At the GGA-PBEsol level, Mg7S2Se3Te2 (R3m) ((0001) plane strained biaxially by +2%) shows a wavenumber of the lowest-lying optical phonon at the Brillouin zone centre (negative if imaginary) of 23.86 cm⁻¹, a mean electronic dielectric constant ε∞ of 4.944 and a static refractive index n(0) averaged over directions of 2.224.